Relaxed structures from a DFT study of these cases:
- a Si vacancy with added 3 H near the interface of HfO2/SiO2 on Si(001)
- a Si vacancy near the interface of HfO2/SiO2 on Si(001)

They can include metastable forms and reference structures, such as a clean host or a free molecule. Learned potentials proposed many of the starting structures, and made any amorphous part.

A periodic cell (H7Hf33O130Si121, charge +1), relaxed in r2SCAN:
291
Lattice="10.8885 0 0 0 10.8885 0 1.0762 -0.3654 37.9438" pbc="T T T"
O 2.87 2.731 0.141
O 8.333 8.114 0.195
Si 9.478 9.268 0.23
Si 4.051 3.855 0.254
Si 2.024 7.045 0.338
Si 1.606 1.733 0.39
Si 4.126 9.386 0.381
Si 7.533 1.798 0.527
Si 7.216 6.968 0.467
Si 9.207 3.579 0.569
Si 0.264 8.146 1.506
Si 2.848 0.05 1.58
Si 5.697 2.778 1.615
Si 8.505 0.023 1.682
Si 3.049 5.464 1.69
Si 5.652 8.196 1.716
Si 0.118 2.765 1.831
Si 8.329 5.38 1.767
Si 4.297 1.376 2.937
Si 1.584 4.158 3.038
Si 9.807 6.794 2.959
Si 1.549 9.527 2.962
Si 7.057 9.575 3.012
Si 6.947 4.096 3.123
Si 4.362 6.803 3.097
Si 9.8 1.292 3.165
Si 2.953 2.736 4.339
Si 8.431 8.168 4.333
Si 5.652 0.028 4.354
Si 8.367 2.703 4.413
Si 0.236 5.49 4.409
Si 2.929 8.186 4.356
Si 5.665 5.46 4.497
Si 0.276 10.829 4.458
Si 1.631 1.364 5.742
Si 9.755 4.094 5.739
Si 4.3 9.542 5.726
Si 7.006 1.357 5.756
Si 4.273 4.077 5.768
Si 1.585 6.846 5.757
Si 7.084 6.828 5.754
Si 9.761 9.492 5.768
Si 2.96 0.007 7.128
Si 8.39 -0.008 7.091
Si 0.24 2.717 7.084
Si 5.655 2.728 7.108
Si 2.933 5.464 7.113
Si 8.421 5.459 7.129
Si 5.69 8.181 7.082
Si 0.227 8.156 7.153
Si 9.761 1.36 8.441
Si 7.03 4.083 8.448
Si 4.332 1.364 8.476
Si 1.556 4.124 8.456
Si 4.299 6.833 8.452
Si 9.76 6.81 8.528
Si 1.584 9.53 8.493
Si 7.049 9.519 8.453
Si 5.697 -0.024 9.799
Si 11.077 -0.015 9.837
Si 2.943 2.737 9.8
Si 8.398 2.721 9.797
Si 5.717 5.482 9.824
Si 11.108 5.434 9.885
Si 2.972 8.182 9.861
Si 8.382 8.186 9.871
Si 4.149 4.303 11.032
Si 7.051 1.331 11.129
Si 1.576 1.373 11.112
Si 9.693 4.084 11.204
Si 1.586 6.828 11.211
Si 7.013 6.842 11.244
Si 4.374 9.537 11.202
Si 9.695 9.563 11.274
H 6.09 2.292 11.759
Si 2.995 0.071 12.434
Si 11.06 2.655 12.452
Si 8.388 5.503 12.592
Si 11.109 8.194 12.618
Si 8.278 0.014 12.708
Si 2.976 5.501 12.65
Si 5.686 8.191 12.652
H 6.211 3.431 13.372
H 5.291 1.977 13.55
Si 1.535 4.028 13.731
Si 1.672 9.617 13.777
Si 9.761 1.338 13.942
Si 9.748 6.837 13.984
Si 4.197 1.173 14.125
Si 4.261 6.915 14.061
Si 7.127 4.283 14.16
Si 6.982 9.513 14.182
Si 2.58 2.511 15.144
Si 10.983 5.206 15.117
Si 0.522 0.182 15.2
Si 8.776 2.997 15.257
Si 3.234 8.709 15.27
Si 5.866 5.848 15.396
Si 5.056 10.282 15.38
Si 8.25 7.913 15.508
O 1.46 1.436 15.665
O 9.93 4.077 15.731
O 7.001 6.925 15.854
H 0.909 5.84 16.177
O 3.012 3.369 16.444
O 8.207 2.199 16.556
O 11.182 10.212 16.574
O 2.428 8.571 16.714
O 5.084 5.469 16.765
H 5.353 10.657 16.791
O 8.941 8.159 16.975
Si 1.267 9.349 17.576
O 6.463 3.585 17.847
Si 7.841 2.75 18.044
Si 2.569 3.415 18.007
O 10.018 5.945 17.978
O 1.049 4.012 18.118
Si 5.304 4.675 18.154
Si 9.772 7.529 18.238
O 11.207 8.272 18.31
O 9.199 3.517 18.53
O 2.672 1.924 18.591
O 3.819 4.237 18.664
Si 10.479 4.539 18.678
O 1.995 10.286 18.667
O 7.398 1.551 19.002
O 5.96 5.582 19.314
Si 2.069 0.771 19.539
O 8.962 7.744 19.647
O 11.447 1.268 19.886
O 6.649 10.092 19.987
O 10.701 4.814 20.238
Si 7.514 0.565 20.27
O 9.114 0.284 20.414
Si 6.385 5.204 20.837
O 2.93 0.584 20.882
Si 10.376 1.046 21.053
O 7.824 4.537 21.096
Si 9.179 8.009 21.243
Hf 5.986 8.823 21.33
O 5.275 4.169 21.446
O 6.382 6.682 21.524
O 10.363 8.966 21.567
O 7.075 1.219 21.668
O 3.243 5.767 21.664
O 10.028 2.438 21.886
Hf 9.706 4.481 21.854
O 4.136 8.241 21.871
O 9.306 6.601 22.096
O 1.539 7.708 22.146
O 7.848 8.601 22.072
O 2.846 3.149 22.169
Si 3.878 4.376 22.2
O 11.014 0.289 22.337
Si 3.003 7.196 22.369
O 5.368 10.3 22.586
Hf 3.148 1.043 22.802
Hf 0.681 9.242 23.122
O 11.287 4.828 23.152
O 2.569 9.965 23.29
Hf 7.573 6.661 23.354
Hf 6.571 0.86 23.555
O 4.898 1.976 23.596
O 1.58 1.819 23.731
O 6.463 5.026 23.819
O 3.828 4.614 23.855
Hf 10.425 1.547 23.962
O 8.402 1.999 24.007
O 8.853 4.88 23.955
O 3.337 7.222 24.044
O 5.867 7.635 24.045
Hf 4.422 9.208 24.136
Hf 1.837 3.835 24.179
Hf 10.424 6.044 24.742
O 11.456 7.837 24.657
O 10.625 10.609 24.734
O 8.728 7.47 24.799
O 6.211 10.156 24.899
Hf 7.494 3.62 25.014
Hf 5.03 5.935 24.985
O 3.707 0.345 25.054
O 10.992 3.082 25.258
O 1.373 5.488 25.472
O 6.577 1.681 25.555
Hf 4.536 2.212 25.73
O 2.708 3.017 25.9
O 5.579 4.022 25.927
Hf 2.147 7.326 26.01
O 3.707 8.781 26.035
O 6.695 6.277 26.32
O 3.751 6.034 26.508
O 8.593 9.778 26.528
O 9.782 6 26.614
Hf 6.807 -0.242 26.765
O 1.445 0.783 26.847
Hf 8.288 7.596 26.792
Hf 10.511 10.428 26.788
O 7.988 3.764 26.906
O 1.269 9.126 26.867
Hf 3.009 10.482 26.905
O 9.915 1.461 27.03
Hf 0.928 2.722 27.157
O 4.683 0.891 27.352
O 6.489 8.813 27.557
Hf 6.5 4.921 27.89
O 9.962 7.949 28.025
O 1.934 6.909 28.07
O 7.259 1.135 28.195
O 10.381 3.917 28.204
O 2.232 3.795 28.318
Hf 8.867 2.5 28.375
O 4.896 3.665 28.445
Hf 3.367 5.477 28.488
O 8.012 6.176 28.55
Hf 9.945 5.858 28.751
O 5.214 6.388 28.846
O 2.76 9.724 28.862
O 10.611 10.339 28.872
Hf 0.825 8.517 28.972
Hf 5.589 1.882 29.2
O 0.917 1.87 29.346
O 7.289 3.474 29.402
Hf 5.759 8.327 29.386
O 5.399 10.48 29.652
O 3.721 1.507 29.898
O 11.061 6.94 30.114
Hf 2.35 2.971 30.196
O 9.269 1.885 30.272
O 2.9 5.115 30.378
O 7.374 8.203 30.366
Hf 3.596 10.362 30.514
Hf 10.891 0.494 30.579
O 9.528 4.668 30.74
O 4.395 8.469 30.886
O 0.917 9.366 30.88
O 5.846 2.499 31.234
Hf 7.92 3.245 31.387
O 1.936 0.861 31.603
O 1.049 3.692 31.649
Si 7.703 8.408 31.933
Si 10.57 4.507 31.953
O 3.496 3.382 32.067
O 7.066 4.929 32.072
Hf 11.156 7.868 32.123
O 9.164 7.85 32.205
O 9.874 0.092 32.272
O 2.387 7.213 32.254
O 7.45 9.957 32.302
Hf 2.507 5.186 32.448
Si 4.824 2.597 32.504
O 7.803 1.713 32.633
O 11.227 5.816 32.621
O 3.204 9.838 32.695
O 6.493 7.593 32.754
Si 8.4 0.248 32.91
O 4.252 1.119 32.89
O 4.717 5.944 32.942
Hf 4.05 7.954 32.946
Si 2.739 0.475 32.987
O 9.757 3.592 33.061
Si 6.367 5.94 33.084
O 5.438 3.313 33.837
O 11.201 8.715 33.922
O 1.919 0.776 34.312
O 2.425 5.194 34.416
O 8.256 0.061 34.536
O 7.18 5.836 34.5
Si 9.977 3.438 34.715
O 3.409 7.619 34.812
O 11.502 2.883 35.068
O 9.256 7.465 35.241
O 3.483 2.539 35.333
O 8.787 2.51 35.259
O 9.633 4.91 35.279
Si 10.755 8.134 35.345
Si 1.951 1.958 35.427
Si 5.11 2.795 35.358
Si 2.436 6.452 35.423
Si 7.808 1.239 35.539
O 6.195 1.569 35.523
Si 8.482 6.058 35.454
O 11.821 6.982 35.741
O 5.44 3.808 36.602
O 10.804 9.227 36.586
O 1.86 1.271 36.9
O 2.874 5.88 36.89
O 8.158 0.771 37.043
O 7.863 5.993 36.962
H 5.856 9.593 37.119
H 10.787 3.653 37.198
O 4.12 7.884 37.862

A periodic cell (H7Hf33O130Si121, charge +2, net moment 1 μB), relaxed in r2SCAN:
291
Lattice="10.8885 0 0 0 10.8885 0 1.0762 -0.3654 37.9438" pbc="T T T"
O 2.844 2.757 0.17
Si 4.029 3.874 0.234
O 8.314 8.136 0.223
Si 9.46 9.283 0.208
Si 2.007 7.056 0.316
Si 1.583 1.75 0.377
Si 4.108 9.407 0.367
Si 7.517 1.816 0.507
Si 7.2 6.979 0.451
Si 9.192 3.601 0.553
Si 0.246 8.16 1.518
Si 2.83 0.068 1.585
Si 5.679 2.798 1.622
Si 8.484 0.041 1.688
Si 3.028 5.48 1.7
Si 5.631 8.213 1.713
Si 0.093 2.783 1.833
Si 8.315 5.394 1.772
Si 4.272 1.399 2.933
Si 1.56 4.173 3.032
Si 9.785 6.812 2.958
Si 1.528 9.549 2.962
Si 7.035 9.589 3.005
Si 6.923 4.119 3.123
Si 4.338 6.825 3.094
Si 9.777 1.314 3.167
Si 8.403 8.184 4.348
Si 5.631 0.05 4.353
Si 8.34 2.725 4.42
Si 2.928 2.753 4.353
Si 0.212 5.507 4.416
Si 2.904 8.208 4.364
Si 0.252 -0.039 4.469
Si 5.639 5.481 4.507
Si 9.722 4.114 5.737
Si 4.278 9.569 5.72
Si 1.599 1.386 5.757
Si 6.98 1.376 5.758
Si 4.247 4.098 5.774
Si 1.562 6.862 5.76
Si 7.054 6.851 5.771
Si 9.734 9.512 5.776
Si 2.94 0.025 7.137
Si 8.358 0.013 7.108
Si 5.634 2.742 7.117
Si 11.084 2.748 7.095
Si 2.904 5.484 7.117
Si 8.394 5.471 7.144
Si 5.648 8.215 7.095
Si 11.087 8.174 7.159
Si 1.531 4.127 8.45
Si 4.3 1.393 8.486
Si 9.729 1.366 8.462
Si 6.994 4.104 8.463
Si 4.291 6.844 8.45
Si 9.737 6.823 8.533
Si 1.566 9.543 8.493
Si 7.032 9.537 8.477
Si 5.644 0.002 9.847
Si 11.062 -0.002 9.848
Si 2.906 2.78 9.781
Si 8.36 2.759 9.846
Si 5.663 5.502 9.81
Si 11.093 5.449 9.88
Si 2.945 8.184 9.852
Si 8.355 8.186 9.893
Si 7.192 1.176 11.112
Si 1.584 1.378 11.1
Si 4.254 4.172 11.109
Si 9.706 4.095 11.222
Si 1.575 6.829 11.216
Si 6.995 6.813 11.244
Si 4.351 9.507 11.215
Si 9.694 9.555 11.273
H 5.138 3.234 11.862
Si 2.973 0.05 12.437
Si 11.08 2.655 12.459
Si 2.977 5.504 12.593
Si 8.381 5.487 12.609
Si 11.102 8.174 12.619
Si 5.683 8.167 12.66
Si 8.312 -0.019 12.792
H 5.398 1.786 13.36
H 6.364 3.253 13.409
Si 1.577 4.03 13.715
Si 1.684 9.568 13.774
Si 9.819 1.334 13.965
Si 9.767 6.804 13.988
Si 4.267 1.134 14.065
Si 4.263 6.868 14.052
Si 7.18 4.214 14.18
Si 6.986 9.459 14.205
Si 2.663 2.512 15.102
Si 11.039 5.191 15.13
Si 0.586 0.158 15.198
Si 8.842 2.985 15.297
Si 3.254 8.668 15.275
Si 5.874 5.787 15.382
Si 5.064 10.259 15.381
Si 8.269 7.86 15.514
O 1.585 1.385 15.593
O 10.011 4.051 15.757
O 7.03 6.85 15.818
H 0.964 5.856 16.17
O 3.049 3.354 16.421
O 8.264 2.17 16.576
O 11.227 10.225 16.585
O 2.443 8.552 16.71
O 5.092 5.437 16.753
H 5.356 10.663 16.784
O 8.945 8.123 16.976
Si 1.291 9.334 17.588
O 6.509 3.582 17.817
Si 2.599 3.384 17.99
O 10.051 5.923 17.966
Si 7.875 2.736 18.058
O 1.084 3.994 18.104
Si 5.333 4.648 18.148
Si 9.79 7.502 18.242
O 11.218 8.257 18.294
O 2.687 1.883 18.547
O 9.236 3.499 18.538
O 3.853 4.19 18.654
Si 10.517 4.521 18.68
O 2.022 10.253 18.685
O 7.401 1.548 19.008
O 5.978 5.564 19.302
Si 2.095 0.755 19.536
O 8.979 7.718 19.643
O 0.587 1.259 19.875
O 6.669 10.079 19.979
O 10.737 4.807 20.236
Si 7.534 0.55 20.269
O 9.138 0.279 20.388
Si 6.402 5.194 20.831
O 2.963 0.586 20.873
Si 10.396 1.038 21.039
O 7.843 4.529 21.081
Si 9.195 7.998 21.24
Hf 6 8.817 21.329
O 5.292 4.161 21.439
O 6.398 6.674 21.511
O 10.378 8.959 21.55
O 7.105 1.198 21.67
O 3.259 5.759 21.655
Hf 9.723 4.474 21.847
O 10.044 2.43 21.87
O 4.149 8.233 21.859
O 9.324 6.592 22.093
O 1.552 7.7 22.136
O 7.864 8.592 22.065
O 2.861 3.142 22.161
Si 3.894 4.369 22.193
O 11.031 0.282 22.325
Si 3.017 7.189 22.359
O 5.38 10.295 22.581
Hf 3.164 1.039 22.798
O 11.3 4.823 23.144
Hf 0.695 9.235 23.109
Hf 7.585 6.654 23.346
O 2.581 9.96 23.279
Hf 6.584 0.852 23.554
O 4.913 1.972 23.59
O 1.592 1.815 23.723
O 3.841 4.607 23.848
O 6.474 5.021 23.814
Hf 10.437 1.542 23.948
O 8.865 4.871 23.945
O 8.414 1.996 24.001
O 3.348 7.215 24.035
O 5.878 7.63 24.032
Hf 4.432 9.202 24.128
Hf 1.849 3.831 24.171
O 11.466 7.832 24.647
Hf 10.434 6.039 24.733
O 10.634 10.606 24.723
O 8.738 7.464 24.791
O 6.217 10.15 24.896
O 3.715 0.344 25.045
Hf 7.506 3.615 25.007
Hf 5.039 5.932 24.977
O 11 3.077 25.248
O 1.381 5.483 25.466
O 6.588 1.676 25.552
Hf 4.546 2.212 25.722
O 2.717 3.013 25.894
O 5.589 4.02 25.924
Hf 2.154 7.323 26
O 3.713 8.778 26.026
O 6.7 6.277 26.314
O 3.76 6.031 26.501
O 8.601 9.774 26.519
O 9.789 5.995 26.606
Hf 6.817 -0.245 26.759
O 1.45 0.782 26.842
Hf 8.295 7.593 26.782
Hf 10.518 10.428 26.775
O 7.994 3.761 26.902
O 1.274 9.124 26.857
Hf 3.015 10.482 26.892
O 9.92 1.459 27.023
Hf 0.931 2.72 27.144
O 4.685 0.894 27.347
O 6.498 8.811 27.553
Hf 6.504 4.92 27.881
O 9.969 7.944 28.016
O 1.935 6.903 28.061
O 7.262 1.13 28.193
O 10.385 3.913 28.201
O 2.234 3.791 28.313
Hf 8.87 2.497 28.366
O 4.897 3.665 28.44
Hf 3.371 5.474 28.477
O 8.018 6.171 28.543
Hf 9.95 5.856 28.737
O 5.216 6.387 28.842
O 2.765 9.718 28.85
O 10.614 10.336 28.863
Hf 0.83 8.516 28.959
Hf 5.589 1.879 29.187
O 0.917 1.867 29.345
O 7.288 3.469 29.395
Hf 5.762 8.325 29.377
O 5.395 10.474 29.645
O 3.723 1.504 29.898
O 11.061 6.943 30.111
Hf 2.35 2.968 30.186
O 9.266 1.881 30.27
O 2.897 5.119 30.372
O 7.377 8.205 30.362
Hf 3.592 10.358 30.501
Hf 10.889 0.492 30.569
O 9.525 4.664 30.737
O 4.396 8.466 30.884
O 0.926 9.366 30.872
O 5.849 2.491 31.23
Hf 7.919 3.241 31.373
O 1.937 0.861 31.602
O 1.05 3.693 31.645
Si 10.571 4.507 31.946
Si 7.702 8.411 31.928
O 3.496 3.384 32.061
O 7.067 4.925 32.07
Hf 11.154 7.866 32.101
O 9.162 7.853 32.209
O 9.875 0.089 32.27
O 2.384 7.216 32.252
O 7.447 9.958 32.304
Hf 2.505 5.189 32.43
Si 4.823 2.598 32.492
O 7.807 1.718 32.642
O 11.225 5.817 32.616
O 6.493 7.593 32.749
O 3.21 9.841 32.696
Si 8.402 0.249 32.902
O 4.25 1.129 32.908
O 4.715 5.944 32.938
Hf 4.052 7.957 32.928
Si 2.74 0.476 32.981
O 9.761 3.594 33.062
Si 6.364 5.941 33.071
O 5.433 3.321 33.83
O 11.205 8.714 33.912
O 1.918 0.779 34.31
O 2.417 5.193 34.41
O 8.258 0.063 34.535
O 7.174 5.838 34.496
Si 9.975 3.443 34.706
O 3.412 7.622 34.812
O 11.496 2.89 35.078
O 9.255 7.469 35.25
O 3.479 2.543 35.349
O 8.789 2.517 35.272
Si 5.103 2.8 35.34
O 9.631 4.913 35.285
Si 10.757 8.133 35.326
Si 1.944 1.964 35.413
Si 8.478 6.06 35.438
Si 2.434 6.457 35.402
Si 7.803 1.247 35.523
O 6.191 1.582 35.527
O 11.824 6.994 35.755
O 5.426 3.815 36.595
O 10.791 9.233 36.576
O 1.846 1.28 36.897
O 2.87 5.883 36.883
O 8.139 0.777 37.04
O 7.858 6 36.955
H 5.831 9.613 37.104
H 10.788 3.688 37.194
O 4.098 7.903 37.873

A periodic cell (H7Hf33O130Si121, charge +1), relaxed in r2SCAN:
291
Lattice="10.8885 0 0 0 10.8885 0 1.0762 -0.3654 37.9438" pbc="T T T"
O 2.843 2.748 0.137
Si 4.026 3.871 0.249
O 8.304 8.133 0.189
Si 9.453 9.283 0.224
Si 1.996 7.059 0.337
Si 1.581 1.749 0.386
Si 4.095 9.403 0.38
Si 7.505 1.811 0.528
Si 7.191 6.983 0.461
Si 9.175 3.594 0.57
Si 0.233 8.161 1.504
Si 2.818 0.068 1.58
Si 5.668 2.797 1.613
Si 8.479 0.036 1.679
Si 3.023 5.478 1.688
Si 5.623 8.21 1.709
Si 0.091 2.781 1.826
Si 8.3 5.399 1.766
Si 4.263 1.397 2.936
Si 1.553 4.177 3.035
Si 9.778 6.812 2.96
Si 1.517 9.544 2.959
Si 7.025 9.591 3.007
Si 6.913 4.118 3.121
Si 4.33 6.82 3.093
Si 9.771 1.311 3.162
Si 5.62 0.047 4.344
Si 2.918 2.754 4.341
Si 2.894 8.203 4.35
Si 8.394 8.184 4.335
Si 8.333 2.722 4.404
Si 0.205 5.51 4.406
Si 0.245 -0.039 4.46
Si 5.632 5.482 4.5
Si 6.971 1.377 5.749
Si 9.715 4.112 5.728
Si 4.267 9.565 5.712
Si 1.592 1.385 5.751
Si 4.237 4.097 5.768
Si 1.554 6.863 5.754
Si 7.05 6.852 5.766
Si 9.726 9.511 5.767
Si 2.932 0.024 7.123
Si 8.349 0.014 7.095
Si 5.627 2.743 7.104
Si 11.075 2.748 7.082
Si 2.895 5.485 7.105
Si 8.388 5.471 7.13
Si 5.639 8.215 7.083
Si 11.079 8.175 7.149
Si 1.524 4.125 8.44
Si 4.284 6.843 8.44
Si 4.294 1.391 8.474
Si 9.723 1.362 8.451
Si 6.989 4.104 8.452
Si 9.732 6.821 8.524
Si 1.559 9.542 8.484
Si 7.028 9.535 8.466
Si 5.64 0.005 9.838
Si 11.056 -0.002 9.837
Si 2.901 2.778 9.767
Si 8.351 2.756 9.834
Si 5.657 5.501 9.796
Si 2.939 8.182 9.839
Si 11.087 5.447 9.868
Si 8.348 8.185 9.881
Si 7.176 1.186 11.102
Si 1.577 1.379 11.09
Si 4.252 4.168 11.094
Si 9.699 4.092 11.212
Si 1.57 6.826 11.205
Si 6.988 6.813 11.233
Si 4.345 9.508 11.205
Si 9.688 9.555 11.262
H 5.14 3.23 11.846
Si 2.964 0.049 12.421
Si 11.074 2.656 12.445
Si 2.975 5.5 12.58
Si 8.372 5.486 12.591
Si 5.676 8.167 12.647
Si 11.096 8.173 12.606
Si 8.304 -0.012 12.774
H 5.392 1.783 13.349
H 6.347 3.254 13.426
Si 1.572 4.029 13.706
Si 1.676 9.569 13.767
Si 9.812 1.337 13.956
Si 9.757 6.802 13.976
Si 4.259 6.866 14.044
Si 4.258 1.133 14.05
Si 7.177 4.221 14.175
Si 6.982 9.462 14.189
Si 2.657 2.51 15.089
Si 11.031 5.191 15.114
Si 0.579 0.162 15.184
Si 8.839 2.99 15.283
Si 3.249 8.668 15.259
Si 5.873 5.794 15.371
Si 5.057 10.257 15.363
Si 8.263 7.864 15.5
O 1.581 1.385 15.594
O 10.007 4.054 15.76
O 7.021 6.862 15.825
H 0.952 5.859 16.157
O 3.049 3.346 16.416
O 8.261 2.178 16.571
O 11.221 10.234 16.581
O 5.096 5.436 16.749
O 2.442 8.558 16.705
H 5.342 10.663 16.768
O 8.942 8.126 16.968
Si 1.288 9.341 17.574
O 6.502 3.576 17.836
Si 7.876 2.737 18.05
Si 2.598 3.385 17.98
O 10.05 5.929 17.973
O 1.083 3.995 18.103
Si 5.329 4.651 18.142
Si 9.788 7.511 18.23
O 11.215 8.266 18.291
O 9.232 3.503 18.541
O 2.685 1.891 18.555
O 3.848 4.196 18.65
Si 10.516 4.523 18.673
O 2.017 10.257 18.683
O 7.415 1.543 19.003
O 5.971 5.567 19.303
Si 2.09 0.756 19.531
O 8.98 7.729 19.639
O 0.581 1.26 19.877
O 6.666 10.084 19.984
O 10.737 4.802 20.233
Si 7.533 0.554 20.269
O 9.135 0.276 20.405
Si 6.397 5.197 20.828
O 2.954 0.589 20.875
Si 10.395 1.041 21.044
O 7.838 4.535 21.087
Si 9.194 8.002 21.235
Hf 5.998 8.818 21.328
O 5.288 4.165 21.442
O 6.392 6.676 21.512
O 10.375 8.963 21.559
O 7.097 1.207 21.668
O 3.256 5.764 21.658
Hf 9.724 4.478 21.841
O 10.042 2.432 21.876
O 4.146 8.239 21.861
O 9.323 6.595 22.089
O 1.55 7.704 22.141
O 7.862 8.592 22.063
O 2.857 3.148 22.166
Si 3.89 4.374 22.195
O 11.033 0.286 22.33
Si 3.014 7.194 22.361
O 5.38 10.297 22.582
Hf 3.159 1.043 22.797
O 11.296 4.825 23.146
Hf 0.692 9.239 23.114
Hf 7.584 6.656 23.343
O 2.58 9.963 23.282
Hf 6.581 0.856 23.553
O 4.91 1.974 23.59
O 1.59 1.819 23.727
O 3.838 4.613 23.85
O 6.472 5.025 23.814
O 8.863 4.876 23.947
Hf 10.435 1.546 23.952
O 8.412 1.999 24.003
O 3.347 7.221 24.037
O 5.877 7.634 24.032
Hf 4.431 9.207 24.131
Hf 1.847 3.834 24.174
Hf 10.43 6.042 24.736
O 11.463 7.836 24.651
O 10.631 10.61 24.726
O 8.734 7.467 24.791
O 6.216 10.155 24.897
O 3.714 0.347 25.047
Hf 7.504 3.619 25.009
Hf 5.038 5.937 24.979
O 10.999 3.08 25.252
O 1.38 5.488 25.467
O 6.585 1.68 25.552
Hf 4.544 2.213 25.725
O 2.716 3.017 25.896
O 5.587 4.023 25.922
Hf 2.153 7.326 26.005
O 3.712 8.782 26.029
O 6.698 6.281 26.315
O 3.758 6.034 26.502
O 8.598 9.779 26.522
O 9.788 6.001 26.608
Hf 6.814 -0.24 26.763
O 1.449 0.784 26.841
Hf 8.294 7.597 26.785
Hf 10.516 10.43 26.782
O 7.993 3.767 26.902
O 1.274 9.127 26.86
Hf 3.013 10.484 26.898
O 9.918 1.462 27.026
Hf 0.931 2.723 27.152
O 4.686 0.894 27.347
O 6.493 8.817 27.554
Hf 6.503 4.923 27.884
O 9.967 7.951 28.018
O 1.939 6.91 28.064
O 7.261 1.137 28.194
O 10.384 3.919 28.2
O 2.234 3.796 28.314
Hf 8.87 2.502 28.371
O 4.898 3.669 28.438
Hf 3.371 5.477 28.484
O 8.016 6.179 28.543
Hf 9.948 5.86 28.745
O 5.217 6.391 28.842
O 2.763 9.727 28.856
O 10.612 10.341 28.865
Hf 0.828 8.52 28.967
Hf 5.589 1.885 29.196
O 0.916 1.872 29.34
O 7.289 3.477 29.396
Hf 5.757 8.33 29.382
O 5.398 10.486 29.649
O 3.72 1.512 29.892
O 11.063 6.944 30.109
Hf 2.346 2.974 30.192
O 9.269 1.889 30.269
O 2.898 5.119 30.373
O 7.372 8.207 30.362
Hf 3.595 10.368 30.509
Hf 10.889 0.496 30.575
O 9.525 4.674 30.733
O 4.393 8.474 30.882
O 0.916 9.37 30.875
O 5.842 2.505 31.23
Hf 7.918 3.251 31.383
O 1.933 0.867 31.597
O 1.044 3.697 31.645
Si 10.566 4.513 31.948
Si 7.699 8.411 31.93
O 3.491 3.387 32.063
O 7.06 4.934 32.065
Hf 11.152 7.873 32.119
O 2.382 7.22 32.249
O 9.16 7.851 32.199
O 9.87 0.096 32.268
O 7.447 9.959 32.301
Hf 2.503 5.192 32.443
Si 4.819 2.603 32.499
O 7.799 1.717 32.626
O 11.223 5.822 32.616
O 6.488 7.597 32.748
O 3.199 9.845 32.691
Si 8.396 0.253 32.907
O 4.247 1.125 32.886
O 4.71 5.949 32.935
Hf 4.044 7.96 32.942
Si 2.734 0.481 32.982
O 9.748 3.6 33.055
Si 6.36 5.944 33.077
O 5.429 3.323 33.833
O 11.19 8.724 33.916
O 1.91 0.784 34.305
O 2.417 5.203 34.412
O 8.249 0.07 34.534
O 7.17 5.84 34.495
Si 9.966 3.447 34.71
O 3.401 7.626 34.808
O 11.49 2.892 35.062
O 9.244 7.474 35.234
O 3.471 2.546 35.327
O 8.774 2.52 35.253
O 9.623 4.92 35.274
Si 10.742 8.143 35.339
Si 1.938 1.966 35.42
Si 5.097 2.804 35.353
Si 8.47 6.066 35.449
Si 2.425 6.462 35.419
Si 7.796 1.25 35.535
O 6.183 1.579 35.518
O 11.81 6.993 35.734
O 5.422 3.818 36.598
O 10.786 9.236 36.58
O 1.842 1.28 36.893
O 2.857 5.891 36.889
O 8.14 0.784 37.041
O 7.848 6.002 36.956
H 5.821 9.611 37.117
H 10.749 3.665 37.195
O 4.087 7.902 37.862
